Calculated properties

We ran r2SCAN ΔSCF on an O atom (neighbours Ga at 1.85 Å (which has 5 O), In at 2.08 Å (4 O), In at 2.10 Å (6 O); 3.79 Å from the defect) at an O vacancy (charge 0; the missing O was bonded to 3 In and 1 Ga; nearest metals In at 1.9 Å, In at 2.0 Å, In at 2.5 Å, Ga at 2.5 Å and Ga at 2.9 Å) in InGaZnO4 with an amorphous structure (remark: not checked against measurements; a learned potential made the glass) and found that its EB(O 1s) − ⟨EB(O 1s, defect-free film)⟩ is -0.24 eV.
When an O atom (neighbours In at 2.14 Å (which has 5 O), In at 2.16 Å (5 O), In at 2.18 Å (6 O), In at 2.24 Å (5 O)) in In2O3 with an amorphous structure (quenched structure 1, no defects) is calculated with r2SCAN ΔSCF (remark: not checked against measurements; a learned potential made the glass), the EB(O 1s) − ⟨EB(O 1s, defect-free film)⟩ is 0.35 eV.
When an O atom (bonded to 1 Ga at 1.88 Å, 2 Zn at 1.98 to 2.07 Å and 1 In at 2.23 Å; 6.5 Å into the amorphous InGa3Zn2O8 from the interface) in a stack of amorphous InGa3Zn2O8 with an amorphous Al2O3 overlayer is calculated with PBEsol ΔSCF on HSE06 geometries (remark: atoms' shifts narrowly missed their lab check; one small model of the interface), the ΔEB(O 1s) referenced to the average line position inside the a-InGa3Zn2O8 layer is 0.58 eV, the O 1s BE shift due to initial-state effects, relative to the average BE inside the a-InGa3Zn2O8 layer is 0.69 eV and the O 1s binding-energy shift due to final-state effects (reference: average line inside the amorphous InGa3Zn2O8 film) is -0.11 eV.
We ran HSE06 ΔSCF on r2SCAN geometries on a Ga-site vacancy complexed with H in an interstitial position in monoclinic gallium(III) oxide (charge -2, on the Ga site with 4 O at 1.84 to 1.87 Å, the Ga site with 4 O at 1.84 to 1.87 Å and the Ga site with 4 O at 1.84 to 1.87 Å, atom: O with 3 Ga at 1.89 to 1.94 Å, 2.0 Å from the defect) (remark: such values missed their lab check) and found that its O 1s BE shift referenced to the same crystallographic site in the pristine host is -1.85 eV and its O 1s XPS chemical shift vs. the mean of all oxygen sites in the defect-free crystal is -1.75 eV.
We ran r2SCAN ΔSCF on r2SCAN+rVV10 geometries on an O atom (bonded to H and C; donating 2 H bonds to O) of intact adsorbed acetylacetone (enol) on Ru(0001), with a quarter layer of O in hcp hollows (2×2) (coverage 0.99 per nm²) (remark: not checked against measurements) and found that its core-level O 1s binding-energy shift (relative to O bonded to H and C in gaseous Hacac, after adding the adsorbate-free surface's work function) is -0.31 eV, its initial-state part of the O 1s shift (relative to O bonded to H and C in gaseous Hacac, after adding the adsorbate-free surface's work function) is 1.81 eV and its final-state (screening) part of the O 1s shift (relative to O bonded to H and C in gaseous Hacac, after adding the adsorbate-free surface's work function) is -2.12 eV.
When an O atom (bonded to 2 Si at 1.63 to 1.64 Å with an angle of 121°; 2.8 Å from the defect's centre; 2.1 Å into the amorphous SiO2 from the interface) at an O vacancy (charge 0; 2.5 Å into the amorphous SiO2 from the interface) in a stack of SiO2-covered Si(110) is calculated with r2SCAN ΔSCF on HSE06 geometries (remark: atoms' shifts narrowly missed their lab check; one small model of the interface), the ΔBE (O 1s, same atom, with defect minus without) is -0.38 eV.
We ran r2SCAN ΔSCF on substitutional Al on the Si site complexed with H in an interstitial position in low quartz (silica) (charge 0, atom: O with 1 H at 0.98 Å, 1 Si at 1.69 Å and 1 Al at 1.89 Å, 1.0 Å from the defect) (remark: such values missed their lab check) and found that its O 1s core-level binding energy shift from the defect-free crystal is 2.04 eV, its initial-state contribution to the O 1s core-level shift relative to the perfect crystal is 1.79 eV and its screening contribution to the O 1s binding-energy shift with respect to the pristine crystal is 0.25 eV.
We ran PBEsol ΔSCF on r2SCAN+rVV10 geometries on an O atom (in ClMoO2; bonded to Mo; accepting 2 H bonds from N; one of 2 alike) of the adsorbed product of the step N-H* + MoO2Cl2 → N-MoO2Cl* + HCl on TiN(111) slab capped by a complete layer of NH in place of the next N plane (1.08 nm⁻² coverage) (remark: not checked against measurements; an idealized termination; the product may have lower forms) and found that its O 1s binding energy shift relative to O bonded to Mo in gas-phase MoO2Cl2 (work function of the adsorbate-free surface added) is -5.57 eV.
We ran HSE06 ΔSCF on r2SCAN geometries on an O atom (of a hydroxyl; neighbours Zn at 2.03 Å (which has 4 O), Zn at 2.11 Å (5 O), In at 2.28 Å (5 O); H at 1.002 Å; 1.0 Å from the defect) at interstitial H (charge +1; as a hydroxyl; nearest metals Zn at 2.4 Å, Zn at 2.5 Å, Zn at 2.7 Å, Ga at 2.9 Å and In at 2.9 Å) in In-Ga-Zn oxide (amorphous, 1:3:6 metal atomic ratio) (remark: a learned potential made the glass; without the cell's charged background, about 0.2 eV higher per unit of positive charge) and found that its EB(O 1s) − ⟨EB(O 1s, defect-free film)⟩ is 1.40 eV.
When an O atom (in CH4InO; bonded to H and In, and to Zn of the surface) of the adsorbed product of the step O-InMe2* + H2O → O-InMe(OH)* + CH4 (earlier: InMe3 binds at O-H and loses Me as CH4) on hydroxylated wurtzite ZnO(0001) (5.6 bridging OH/nm²) (0.92 nm⁻² coverage) is calculated with PBEsol ΔSCF on r2SCAN+rVV10 geometries (remark: not checked against measurements; the slab has an unscreened polarization field; the product may have lower forms), the XPS chemical shift of O 1s vs. O bonded to 2 H in H2O(g) is -5.18 eV.
We ran PBEsol ΔSCF on HSE06 geometries on an O atom (bonded to 1 Si at 1.77 Å and 2 Al at 1.89 to 1.92 Å; 1.7 Å from the defect's centre; 0.4 Å into the amorphous SiO2 from the interface) at an O vacancy (charge +2; 1.2 Å into the amorphous Al2O3 from the interface) in a stack of amorphous SiO2 with an amorphous Al2O3 overlayer (remark: atoms' shifts narrowly missed their lab check; one small model of the interface; includes a wider rearrangement of the stack; includes this model's interface dipole) and found that its O 1s binding energy shift relative to the average inside the defect-free amorphous Al2O3 is 2.79 eV, its initial-state term of the O 1s XPS chemical shift, measured from the mean peak position within the amorphous Al2O3 layer of the model without the defect is 2.88 eV and its O 1s CLS, screening part (ref. mean line inside defect-free a-Al2O3) is -0.09 eV.
When an O atom (bonded to 3 Al at 1.78 to 1.82 Å; 2.7 Å from the defect's centre; 3.8 Å into the amorphous Al2O3 from the electrode's outer plane) at an O vacancy (3.9 Å into the amorphous Al2O3 from the electrode's outer plane) in a stack of sandwich of non-crystalline Al2O3 between TiN(001) slabs (oxygen content raised by 5.2 atoms per nm²) is calculated with LAK ΔSCF on r2SCAN geometries (remark: atoms' shifts narrowly missed their lab check; one small model of the interface; the stack has a lower, rebuilt form), the ΔBE (O 1s, same atom, with defect minus without) is 0.79 eV.